Computed values

A beryllium-on-aluminum substitution in zinc-blende aluminium antimonide (charge state -1, free-carrier scattering neglected) was studied in r2SCAN + T-matrix and Boltzmann transport (remark: this method missed its lab check on dopants that give free carriers; the defect's scattering is probably a little low), where its defect concentration at which κ_latt(300 K) is 10% below its defect-free value equals 2.6e+19 per cm³ and its defect concentration at which κ_latt(300 K) is 50% below its defect-free value equals 5.1e+20 per cm³. Interstitial lithium in IGZO [R3m, #160] (ordered host, defect charge +1, carrier scattering of phonons omitted, direction-averaged) was studied in PBEsol (partly with r2SCAN force constants) + T-matrix and Boltzmann transport (remark: the same calculation in r2SCAN missed its lab check on dopants that give free carriers; the defect's scattering is probably a little low; the real, disordered material conducts heat much less well), where its defect concentration at which κ_latt(300 K) is 10% below its defect-free value equals 7.9e+19 per cm³. Interstitial fluorine in wurtzite gallium mononitride (direction-averaged, defect charge -1, carrier-phonon scattering not included) was studied in r2SCAN + T-matrix and Boltzmann transport (remark: this method missed its lab check on dopants that give free carriers; the defect's scattering is probably a little low), where its defect concentration at which κ_latt(300 K) is 10% below its defect-free value equals 1.9e+19 per cm³ and its defect concentration at which κ_latt(300 K) is 50% below its defect-free value equals 2.6e+20 per cm³. An arsenic-on-gallium substitution in β-gallium sesquioxide (defect of charge +2 on the octahedral gallium site, ignoring scattering by free electrons and holes, mean over crystal directions) was studied in HSE06 (partly with r2SCAN force constants) + T-matrix and Boltzmann transport (remark: the same calculation in r2SCAN missed its lab check on dopants that give free carriers; the defect's scattering is probably a little low), where its defect concentration at which κ_latt(300 K) is 10% below its defect-free value equals 1.4e+20 per cm³. Within r2SCAN + T-matrix and Boltzmann transport, a zinc-on-zirconium substitution in monoclinic zirconium(IV) oxide [P2_1/c, #14] (direction-averaged, defect charge -2, carrier-phonon scattering not included) (remark: this method missed its lab check on dopants that give free carriers; the defect's scattering is probably a little low; the host's anharmonic force constants fit less well than usual) is found to have a defect concentration at which κ_latt(300 K) is 10% below its defect-free value of 3.7e+19 per cm³ and a defect concentration at which κ_latt(300 K) is 50% below its defect-free value of 6.4e+20 per cm³. Within HSE06 (partly with r2SCAN force constants) + T-matrix and Boltzmann transport, interstitial hydrogen in germanium-I (charge state +1, free-carrier scattering neglected) (remark: the same calculation in r2SCAN missed its lab check on dopants that give free carriers; rough, as an atom is too loosely held to be harmonic) is found to have a defect concentration at which κ_latt(300 K) is 10% below its defect-free value of 5.7e+19 per cm³. Within HSE06 (partly with r2SCAN force constants) + T-matrix and Boltzmann transport, an antimony-on-aluminum substitution in wurtzite aluminium nitride (uncharged defects, mean over crystal directions) (remark: the same calculation in r2SCAN missed its lab check) is found to have a defect concentration at which κ_latt(300 K) is 10% below its defect-free value of 1.6e+18 per cm³ and a defect concentration at which κ_latt(300 K) is 50% below its defect-free value of 3.1e+19 per cm³. Within PBEsol (partly with r2SCAN force constants) + T-matrix and Boltzmann transport, interstitial hydrogen in beta-carborundum (charge state -1, free-carrier scattering neglected) (remark: the same calculation in r2SCAN missed its lab check on dopants that give free carriers; the defect's scattering is probably a little low; may not be converged in the phonon mesh) is found to have a defect concentration at which κ_latt(300 K) is 10% below its defect-free value of 1.4e+19 per cm³ and a defect concentration at which κ_latt(300 K) is 50% below its defect-free value of 3.2e+20 per cm³. A lanthanum-on-silicon substitution in β-trisilicon tetranitride (q = -1, La relaxed off-site to a vacancy–interstitial-like geometry, no electron–phonon scattering, isotropic average) was studied in r2SCAN + T-matrix and Boltzmann transport (remark: this method missed its lab check on dopants that give free carriers; the defect's scattering is probably a little low; this method makes the pure crystal's conductivity far too high; a defect's relative effect may be much too large), where its defect concentration at which κ_latt(300 K) is 10% below its defect-free value equals 2.1e+18 per cm³ and its defect concentration at which κ_latt(300 K) is 50% below its defect-free value equals 2.7e+19 per cm³. Within HSE06 (partly with r2SCAN force constants) + T-matrix and Boltzmann transport, a tin-on-hafnium substitution in baddeleyite-type hafnium(IV) oxide (direction-averaged, defect charge -2, carrier-phonon scattering not included) (remark: the same calculation in r2SCAN missed its lab check on dopants that give free carriers; the defect's scattering is probably a little low; the host's anharmonic force constants fit less well than usual) is found to have a defect concentration at which κ_latt(300 K) is 10% below its defect-free value of 5.1e+19 per cm³ and a defect concentration at which κ_latt(300 K) is 50% below its defect-free value of 7.3e+20 per cm³. A chromium substitutional in cubic diamond (carbon) (neutral defect with 2 unpaired electrons) was studied in HSE06 (partly with r2SCAN force constants) + T-matrix and Boltzmann transport (remark: the same calculation in r2SCAN missed its lab check; leaves out scattering by the defect's spin or reorientation; from a small supercell, whose images affect the defect strongly), where its defect concentration at which κ_latt(300 K) is 10% below its defect-free value equals 1.4e+18 per cm³ and its defect concentration at which κ_latt(300 K) is 50% below its defect-free value equals 2.1e+19 per cm³. Interstitial tungsten in zinc-blende gallium monoarsenide (zero net charge) was studied in HSE06 (partly with r2SCAN force constants) + T-matrix and Boltzmann transport (remark: the same calculation in r2SCAN missed its lab check; from a small supercell, whose images affect the defect strongly), where its defect concentration at which κ_latt(300 K) is 10% below its defect-free value equals 3.9e+18 per cm³ and its defect concentration at which κ_latt(300 K) is 50% below its defect-free value equals 5.9e+19 per cm³. Interstitial nickel in zinc-blende GeSi (ordered structure, neutral charge state) was studied in PBEsol (partly with r2SCAN force constants) + T-matrix and Boltzmann transport (remark: the same calculation in r2SCAN missed its lab check; the real, disordered material conducts heat much less well; rough, as an atom is too loosely held to be harmonic), where its defect concentration at which κ_latt(300 K) is 10% below its defect-free value equals 2.8e+18 per cm³ and its defect concentration at which κ_latt(300 K) is 50% below its defect-free value equals 6.9e+19 per cm³. O on P's site in zinc-blende InP [F-43m] (neutral, 1 unpaired electron) was studied in r2SCAN + T-matrix and Boltzmann transport (remark: this method missed its lab check; leaves out scattering by the defect's spin or reorientation), where its defect concentration at which κ_latt(300 K) is 10% below its defect-free value equals 1.6e+19 per cm³ and its defect concentration at which κ_latt(300 K) is 50% below its defect-free value equals 2.4e+20 per cm³. Within PBEsol (partly with r2SCAN force constants) + T-matrix and Boltzmann transport, a carbon-on-oxygen substitution in corundum (aluminum(III) oxide) (q = +4, C relaxed off-site to a vacancy–interstitial-like geometry, no electron–phonon scattering, isotropic average) (remark: the same calculation in r2SCAN missed its lab check on dopants that give free carriers; the defect's scattering is probably a little low) is found to have a defect concentration at which κ_latt(300 K) is 10% below its defect-free value of 1.6e+19 per cm³ and a defect concentration at which κ_latt(300 K) is 50% below its defect-free value of 2.4e+20 per cm³. Within r2SCAN + T-matrix and Boltzmann transport, a cobalt-on-boron substitution in c-boron nitride (charge state -1, 3 unpaired electrons, free-carrier scattering neglected) (remark: this method missed its lab check on dopants that give free carriers; the defect's scattering is probably a little low; leaves out scattering by the defect's spin or reorientation) is found to have a defect concentration at which κ_latt(300 K) is 10% below its defect-free value of 3.6e+18 per cm³ and a defect concentration at which κ_latt(300 K) is 50% below its defect-free value of 6.7e+19 per cm³. Within PBEsol (partly with r2SCAN force constants) + T-matrix and Boltzmann transport, an arsenic-on-oxygen substitution in zincite (zinc monoxide) (direction-averaged, defect charge -1, carrier-phonon scattering not included) (remark: the same calculation in r2SCAN missed its lab check on dopants that give free carriers; the defect's scattering is probably a little low) is found to have a defect concentration at which κ_latt(300 K) is 10% below its defect-free value of 7.6e+18 per cm³ and a defect concentration at which κ_latt(300 K) is 50% below its defect-free value of 1.5e+20 per cm³. Within HSE06 (partly with r2SCAN force constants) + T-matrix and Boltzmann transport, interstitial copper in zinc-blende boron monoarsenide (charge state +1, free-carrier scattering neglected) (remark: the same calculation in r2SCAN missed its lab check on dopants that give free carriers) is found to have a defect concentration at which κ_latt(300 K) is 10% below its defect-free value of 4.8e+17 per cm³ and a defect concentration at which κ_latt(300 K) is 50% below its defect-free value of 5.1e+18 per cm³. Within PBEsol (partly with r2SCAN force constants) + T-matrix and Boltzmann transport, interstitial oxygen in zinc-blende aluminium arsenide (zero net charge) (remark: the same calculation in r2SCAN missed its lab check; from a small supercell, whose images affect the defect strongly; rough, as an atom is too loosely held to be harmonic) is found to have a defect concentration at which κ_latt(300 K) is 10% below its defect-free value of 9.7e+18 per cm³ and a defect concentration at which κ_latt(300 K) is 50% below its defect-free value of 1.4e+20 per cm³. Within r2SCAN + T-matrix and Boltzmann transport, a nitrogen-on-oxygen substitution in B1 magnesium monoxide (charge state q = 0, spin S = 1/2) (remark: this method missed its lab check; leaves out scattering by the defect's spin or reorientation; the change in the bonds probably reaches beyond the atoms calculated) is found to have a defect concentration at which κ_latt(300 K) is 10% below its defect-free value of 4.5e+19 per cm³ and a defect concentration at which κ_latt(300 K) is 50% below its defect-free value of 7.5e+20 per cm³. Interstitial Mg in diamond cubic Si [Fd-3m] (charge +2, no free-carrier scattering) was studied in PBEsol (partly with r2SCAN force constants) + T-matrix and Boltzmann transport (remark: the same calculation in r2SCAN missed its lab check on dopants that give free carriers), where its defect concentration at which κ_latt(300 K) is 10% below its defect-free value equals 2.4e+19 per cm³ and its defect concentration at which κ_latt(300 K) is 50% below its defect-free value equals 4.3e+20 per cm³. Within r2SCAN + T-matrix and Boltzmann transport, a zirconium-on-tin substitution in rutile tin(IV) oxide [P4_2/mnm, #136] (uncharged defects, mean over crystal directions) (remark: this method missed its lab check) is found to have a defect concentration at which κ_latt(300 K) is 10% below its defect-free value of 1.5e+20 per cm³. A tungsten-on-gallium substitution in 3C-gallium monophosphide (charge state -1, free-carrier scattering neglected) was studied in HSE06 (partly with r2SCAN force constants) + T-matrix and Boltzmann transport (remark: the same calculation in r2SCAN missed its lab check on dopants that give free carriers; the defect's scattering is probably a little low; from a small supercell, whose images affect the defect strongly), where its defect concentration at which κ_latt(300 K) is 10% below its defect-free value equals 2.7e+18 per cm³ and its defect concentration at which κ_latt(300 K) is 50% below its defect-free value equals 4.4e+19 per cm³.